v2-sregTM predicts that Sc2Mn4SiGeC2 (Amm2) has a computed electronic band gap of 0.00 eV.
B3PW91 predicts that AuPS2 (Pm) has a computed electronic band gap of 1.89 eV.
HSE12s predicts that Sr₆In₂O (Fm3̄m) (-1% strain applied along the [111] axis) has a computed electronic band gap of 0.00 eV.
r2SCAN gives TaNbMn₂Ni₄ (P4/mmm) (-0.5% strain applied along the [001] axis) a computed electronic band gap of 0.00 eV.
DD-r2SCANH gives MgAlInHfO₆ (R3) a computed electronic band gap of 6.54 eV.
PBEsol predicts that ordered PbS₀.₇₅Te₀.₂₅ (Cmmm) has a computed electronic band gap of 0.00 eV.
HSE06 predicts that ordered Hg₀.₅Zn₀.₅Se (Cm) (Pm-type order, 50% pairs of dissimilar atoms) has a computed electronic band gap of 0.76 eV.
HISS gives AgCu2Bi4 (R-3m) a computed electronic band gap of 0.00 eV.
r2SCAN predicts that PtCu₅Al₄ (P3m1) (-1.2% isotropic strain within the (0001) plane) has a computed electronic band gap of 0.00 eV.
HISS predicts that Sc5MnPd4 (P4/mmm) has a computed electronic band gap of 0.00 eV.
RS-DDH gives orthorhombic perovskite MgTiO3 (Pnma) a computed electronic band gap of 3.97 eV. In experiments on MgTiO3 (R-3), the band gap is 3.7 eV (298 K).
HISS gives CoCuIn (I4mm) a computed electronic band gap of 0.00 eV.
TPSS gives SrZrTeO₆ (P312) (at 9 GPa) a computed electronic band gap of 3.03 eV.
TASK gives W₃Se₃S₂Te (Cm) a computed electronic band gap of 1.12 eV.
LDA predicts that Mg₄Pt₂PdAg (R3̄m) has a computed electronic band gap of 0.00 eV.
HSE12 gives AgAl₃In₂Se₈ (P4̄) a computed electronic band gap of 1.99 eV.
PBEsol gives Pd₈CuAuIn₆ (I4/mmm) (-1.5% strain applied along the [100] axis) a computed electronic band gap of 0.00 eV.
M08-SO gives CO2 (P42/mnm) (started as P42/mnm) a computed electronic band gap of 10.81 eV.
r2SCANh gives ZnInGaSe₃Te (P1) (P1-type order, 50% pairs of dissimilar atoms) a computed electronic band gap of 1.74 eV.
GW (G0W0 from HSE06) gives Ga₂AlPAs₂ (Imm2) a computed electronic band gap of 2.28 eV.
r2SCAN predicts that Ge₂S₃H₂ (R3̄) (-0.75% isotropic strain within the (0001) plane) has a computed electronic band gap of 2.86 eV.
optB88-vdW predicts that C12H8AuN5O3 (C2) has a computed electronic band gap of 1.28 eV.
r2SCAN50 predicts that MgNiSn₂O₆ (R3) (ferromagnetic order) has a computed electronic band gap of 7.81 eV.
DD-r2SCANH gives Sn2Zn3Te2O3 (P1) a computed electronic band gap of 1.25 eV.